DFT results

DFT (r2SCAN) gives CuGa4PtSc2 (Amm2) an Im ε_inter at ħω = 0.5 eV of 37, an Im ε_inter at ħω = 0.75 eV of 28, an Im ε_inter at ħω = 1 eV of 31, an Im ε_inter at ħω = 1.25 eV of 32, an Im ε_inter at ħω = 1.5 eV of 28 and an Im ε_inter at ħω = 2 eV of 24.

r2SCAN+rVV10 predicts that MoSe4Ta (P-6m2) has an Im ε_inter at ħω = 3 eV of 11 and an Im ε_inter at ħω = 5 eV of 11.

DFT (r2SCAN) predicts that CoFeTi2 (Fm-3m) has an Im ε_inter at ħω = 0.5 eV of 25, an Im ε_inter at ħω = 0.75 eV of 13, an Im ε_inter at ħω = 1 eV of 16, an Im ε_inter at ħω = 1.25 eV of 18, an Im ε_inter at ħω = 1.5 eV of 22 and an Im ε_inter at ħω = 2 eV of 28.

DFT (r2SCAN) gives CuGa2Pd4Sc (P4/mmm) an Im ε_inter at ħω = 3 eV of 13 and an Im ε_inter at ħω = 5 eV of 6.7.

DFT (r2SCAN) predicts that CoFePt (P63/mmc) has an Im ε_inter at ħω = 0.5 eV of 5.5, an Im ε_inter at ħω = 0.75 eV of 24, an Im ε_inter at ħω = 1 eV of 19, an Im ε_inter at ħω = 1.25 eV of 33, an Im ε_inter at ħω = 1.5 eV of 39 and an Im ε_inter at ħω = 2 eV of 36.

DFT (r2SCAN) gives Ni2P3Zr2 (C2/m) an Im ε_inter at ħω = 0.5 eV of 64, an Im ε_inter at ħω = 0.75 eV of 45, an Im ε_inter at ħω = 1 eV of 32, an Im ε_inter at ħω = 1.25 eV of 30, an Im ε_inter at ħω = 1.5 eV of 23 and an Im ε_inter at ħω = 2 eV of 17.

DFT (r2SCAN) predicts that Ag3PdSr2 (Pmm2) has an Im ε_inter at ħω = 0.5 eV of 17, an Im ε_inter at ħω = 0.75 eV of 8.4, an Im ε_inter at ħω = 1 eV of 7.7, an Im ε_inter at ħω = 1.25 eV of 16, an Im ε_inter at ħω = 1.5 eV of 15 and an Im ε_inter at ħω = 2 eV of 13.

DFT (r2SCAN) predicts that Ni2P2Tb (I4/mmm) has an Im ε_inter at ħω = 0.5 eV of 17, an Im ε_inter at ħω = 0.75 eV of 25, an Im ε_inter at ħω = 1 eV of 32, an Im ε_inter at ħω = 1.25 eV of 29, an Im ε_inter at ħω = 1.5 eV of 19 and an Im ε_inter at ħω = 2 eV of 13.

DFT (r2SCAN) predicts that La3Ir8In (R3m) has an Im ε_inter at ħω = 0.5 eV of 78, an Im ε_inter at ħω = 0.75 eV of 55, an Im ε_inter at ħω = 1 eV of 54, an Im ε_inter at ħω = 1.25 eV of 49, an Im ε_inter at ħω = 1.5 eV of 51 and an Im ε_inter at ħω = 2 eV of 29.

r2SCAN+rVV10 predicts that K2CdSb2 (C2/m) has an Im ε_inter at ħω = 3 eV of 12 and an Im ε_inter at ħω = 5 eV of 5.7.

DFT (r2SCAN) gives RhSrZn2 (R-3m) an Im ε_inter at ħω = 3 eV of 7.2 and an Im ε_inter at ħω = 5 eV of 2.9.

r2SCAN+rVV10 predicts that Y3Bi2Se (Immm) has an Im ε_inter at ħω = 3 eV of 11 and an Im ε_inter at ħω = 5 eV of 9.0.